Calculated properties

Formula & Symmetry & Theory & Shear modulus [GPa] & Young's modulus [GPa] \\
\hline
TiRhSi & Pnma & r2SCAN & 99 & 255 \\